Q: What does the study of doping limits (r²SCAN, against HSE06's band edges) give for Ruddlesden-Popper TiSr₂O₄?
A: The n-type pinning energy below the CBM is -1.49 eV.

Q: What does the study of doping limits (r²SCAN, against HSE06's band edges) give for layered NbLiO₂?
A: The n-type pinning energy below the CBM is 0.43 eV and the p-type Fermi level limit above Ev is -1.02 eV.

Task: estimate the the study of doping limits (r²SCAN, against HSE06's band edges) result for CdBeSe2 (Pna21).
Answer: n-type pinning energy below the CBM 0.216 eV and p-type Fermi level limit above Ev -0.39 eV

Q: What does the study of doping limits (r²SCAN, against HSE06's band edges) give for SnCaBa (Pnma)?
A: The n-type pinning energy below the CBM is -0.83 eV and the p-type Fermi level limit above Ev is -0.42 eV.

Task: estimate the the study of doping limits (r²SCAN+rVV10, against HSE06's band edges) result for SnHgAg₂Te₂S₂ (C2).
Answer: n-type pinning energy below the CBM -0.088 eV and p-type Fermi level limit above Ev 0.20 eV

Task: estimate the the study of doping limits (r²SCAN, against HSE06's band edges) result for Zn2AlO2N (Cmc21).
Answer: n-type pinning energy below the CBM 0.30 eV and p-type Fermi level limit above Ev 1.93 eV

Q: What does the study of doping limits (r²SCAN+rVV10, against HSE06's band edges) give for GaCuGeTe₄ (I4̄)?
A: The n-type pinning energy below the CBM is 0.17 eV, the p-type Fermi level limit above Ev is 0.05 eV and the lesser of the p-type doping limit above EV and the n-type doping limit below EC is 0.05 eV.

Task: estimate the the study of doping limits (r²SCAN+rVV10, against HSE06's band edges) result for As2Se2S (Pnma).
Answer: n-type pinning energy below the CBM 0.26 eV

Task: estimate the the study of doping limits (r²SCAN+rVV10, against HSE06's band edges) result for Tm2MgSe4 (Fd-3m).
Answer: n-type pinning energy below the CBM -0.52 eV, p-type Fermi level limit above Ev 0.14 eV and lesser of the p-type doping limit above EV and the n-type doping limit below EC -0.52 eV

Task: estimate the the study of doping limits (r²SCAN, against HSE06's band edges) result for stillwellite-type BaBPO₅.
Answer: n-type pinning energy below the CBM 2.38 eV and p-type Fermi level limit above Ev 0.89 eV

Task: estimate the the study of doping limits (r²SCAN+rVV10, against HSE06's band edges) result for TlGe₃SbTe₅ (Cm).
Answer: n-type pinning energy below the CBM 0.61 eV

Q: What does the study of doping limits (r²SCAN, against HSE06's band edges) give for wolframite-type WMgO₄?
A: The n-type pinning energy below the CBM is -0.07 eV and the p-type Fermi level limit above Ev is 1.52 eV.

Task: estimate the the study of doping limits (r²SCAN+rVV10, against HSE06's band edges) result for GaInAsP (R3m).
Answer: n-type pinning energy below the CBM -0.64 eV, p-type Fermi level limit above Ev -0.75 eV and lesser of the p-type doping limit above EV and the n-type doping limit below EC -0.75 eV

Task: estimate the the study of doping limits (r²SCAN+rVV10, against HSE06's band edges) result for Ca2SeS (R-3m).
Answer: n-type pinning energy below the CBM -1.35 eV, p-type Fermi level limit above Ev -0.53 eV and lesser of the p-type doping limit above EV and the n-type doping limit below EC -1.35 eV

Task: estimate the the study of doping limits (r²SCAN, against HSE06's band edges) result for ZnBe2Te3 (Cc).
Answer: n-type pinning energy below the CBM 0.87 eV, p-type Fermi level limit above Ev -0.80 eV and lesser of the p-type doping limit above EV and the n-type doping limit below EC -0.80 eV

Q: What does the study of doping limits (r²SCAN, against HSE06's band edges) give for zinc-blende CdS (F-43m)?
A: The n-type pinning energy below the CBM is -0.96 eV, the p-type Fermi level limit above Ev is -0.05 eV and the max(n-type doping limit below CBM, p-type doping limit above VBM) is -0.05 eV.